Simulation summary

* Ti2AlC (space group P63/mmc), Nb migration by the interstitial mechanism: r²SCAN μ(Nb) in the lowest-energy state 0 Bohr magnetons, defect-induced volume change upon relaxation, lowest-energy state 13.4 Å^3, shortest Nb-C distance in the lowest-energy state 2.16 angstrom